We ran PET-OMAD-S (machine-learned potential) on AlZnCa2 (space group Cmcm, no. 63) and found that its minimum optical phonon frequency ω_min at the Γ point (imaginary modes negative) is 83.11 1/cm.
We ran MACE-MPA-0 (machine-learned potential) on Cu4RbP3 (space group R-3m, no. 166) and found that its single-crystal elastic constant C44 is 25.87 GPa, its Poisson's ratio ν_H in the Hill approximation is 0.298, its longitudinal wave velocity of the polycrystalline aggregate is 4.447 km/s, its S-wave velocity of the polycrystalline material is 2.386 km/s and its θ_D from the mean sound velocity is 299.9 K.
We ran RS-DDH on cristobalite-type PNO (space group I212121, no. 24) (uniaxial [100] strain of -0.8%) and found that its calculated direct gap E_g,dir is 8.644 eV.
When Ca4N2HI (space group R-3m, no. 166) is calculated with r2SCAN+SOC, the formation energy per atom is -1.2 eV per atom.